1. InSb3Se4TeS, sheet: PBEsol formation energy -0.24 eV per atom